formula & system & functional & remark & ground-state Bader charge of Co [e] & Bader charge on Co in the core-hole state, including the charge of the hole [e] & Co atomic spin moment (ground state) [μ_B] & local spin moment of Co in the presence of the core hole [μ_B] \\
\hline
bare Co(0001) & surface Co atom (bonded to 9 Co, and to O and Cl of the adsorbate; 0.2 Å above the adsorbate-free surface's top heavy atom) beside intact adsorbed MoOCl4, coverage 1.19 per nm² & r2SCAN on r2SCAN+rVV10 geometries & at best metastable, as a reacted form is lower & 0.24 & 0.10 & 1.83 & 0.49 \\